ωB97M-V//ωB97X-D3(BJ) run on gas-phase ion-pair formation e⁻ + NEtMe → C2H5⁻ + NMe⁺ (rearranged) + e⁻, parent molecule: ethylmethylaminyl radical (remark: not checked against measurements) finished: thermodynamic threshold (T = 0 K) = 10.91 eV
PBE0-D3(BJ)//ωB97X-D3(BJ) run on gas-phase dissociative ionization e⁻ + WOCl4(SMe2) → WOCl4⁺ + Me2S + 2 e⁻ (remark: not checked against measurements) finished: thermodynamic threshold (T = 0 K) = 10.99 eV